Calculated properties

the reaction chd* → cyclo[CH2CHCHCHCHCH]* + H* on Ru(0001) precovered with 11.8 H per nm², 1.02 nm² cell, chd: 1,3-cyclohexadiene
functional: r²SCAN+rVV10//rev-vdW-DF2
remark: the same calculation in rev-vdW-DF2 missed its lab check on clean surfaces' barriers; any barrier to entering the layer is left out
transition-state energy relative to the gas-phase reactant: -1.81 eV

the reaction Ir(hfac)(CO)2* → Ir(CO)2* + hfac* on Ir(111) precovered with 6.2 CH3 per nm², 1.61 nm² cell, hfac: hexafluoroacetylacetonate
functional: RPBE//rev-vdW-DF2
remark: the barrier may be too high, as the path starts above the reactants' lowest state
transition-state energy relative to the gas-phase reactant: 4.36 eV

reaction Mo(CH2CHCH2)Cp(CO)2* → Mo(cyclo[CCHCHCHCH])(CH2CHCH2)(CO)2* + H* on Mo(110) precovered with 4.6 O per nm², 1.75 nm² surface supercell
functional: optB88-vdW//rev-vdW-DF2
remark: the same calculation in rev-vdW-DF2 missed its lab check on clean surfaces' barriers; the barrier may be too high, as the path starts above the reactants' lowest state; any barrier to entering the layer is left out
transition-state energy relative to the gas-phase reactant: -2.81 eV

reaction RhCp(CO)2* → RhCp(CO)* + CO* on Rh(211) precovered with 7.9 O per nm², 1.78 nm² surface supercell
functional: RPBE//rev-vdW-DF2
remark: the barrier may be too high, as the path starts above the reactants' lowest state; the layer rearranges into a higher form than its reference, and a lower one may exist
transition-state energy relative to the gas-phase reactant: 1.07 eV
ETS(covered) − ETS(clean), both relative to the gas phase: 3.52 eV